Simulation summary

With r2SCAN+rVV10, we obtain for monoclinic Ba3Pd2Sb4 (No. 12) a ΔE_f of -1.02 eV per atom.
With r²SCAN, we obtain for tetragonal SrZn2 (No. 141) a ΔE_f of -0.24 eV per atom.
With r²SCAN, we obtain for LaSi5 (C2/m) a ΔE_f of -0.17 eV per atom.
With r²SCAN, we obtain for rhombohedral Sc8NSe4S3 (No. 166) a ΔE_f of -1.94 eV per atom.